Nb3Se2Te4 in P-6m2, hexagonal by vdW-DF3-opt2 => V/N 25.9 Å^3/atom
CuB2GeO6 in R-3 by MACE-MPA-0 (machine-learned potential) => V/N 9.0 Å^3/atom
Mn3CuSr2P4 in P-4m2, tetragonal by DFT (PBEsol) => formation enthalpy -0.56 eV per atom
NbGeC2 in P3m1, trigonal, -1% (0001) biaxial strain by DFT (r2SCAN) => V/N 13.0 Å^3/atom
C5F2BrI2N in P21/c, monoclinic by HSE06+D3(BJ) => calculated smallest valence-to-conduction band gap at the same k-point 4.108 eV, directional harmonic mean hole mass ⟨1/m_h*⟩⁻¹ 2.949 m_e
TiSiC2 in P63mc, hexagonal, -0.75% strain applied along the [11-20] axis by MACE-MPA-0 (machine-learned potential) => V/N 11.8 Å^3/atom
L12 Pd3Ti, -1.2% (111) biaxial strain by hybrid DFT (HSE06) => lowest q = 0 optical phonon frequency ν_opt (minus sign if imaginary) 125.8 cm^-1
VS2H in R3m, rhombohedral, lattice fixed to that of NbS2H by DFT (LDA) => modulus of rigidity (Hill average) 25.97 GPa, modulus of elasticity (Hill average) 58.72 GPa, elastic tensor component C11 138.5 GPa, elastic tensor component C12 40.51 GPa, elastic tensor component C13 0.17 GPa
Hf3Zr3GeSi2 in P-62m, hexagonal by GAM => formation enthalpy -0.76 eV per atom
Nb2CSe2 in P-3m1, trigonal by vdW-DF3-opt2 => formation enthalpy -0.86 eV per atom
Cu2CdGeSe4 in Aem2 by DFT (r2SCAN) => V/N 23.2 Å^3/atom
FeMn5 in Cm, monoclinic by MEAM (force field) (remark: without LO-TO splitting) => top zone-centre optical mode 238 cm^-1
Cd2Ni3Pd3 in Pmmm, orthorhombic by DFT (r2SCAN) => mean density of states in a window of roughly ±0.2 eV centred on E_F 0.757 states/eV per atom, spin polarisation near the Fermi level -58.66 %, modulus of rigidity (Hill average) 49.36 GPa, modulus of elasticity (Hill average) 133.6 GPa, maximum spin magnetic moment on a single atom 0.764 μ_B, Poisson's ratio (Voigt–Reuss–Hill average) 0.353
ZnHg2MgTe4 in Pmm2, orthorhombic by DFT (r2SCAN) => V/N 33.2 Å^3/atom
C14Cl8S2 in P21/c, monoclinic by r²SCAN+D3(BJ) => formation enthalpy -0.08 eV per atom
C22H24Se4 in P-1, triclinic by HSE06+D3(BJ) => V/N 10.3 Å^3/atom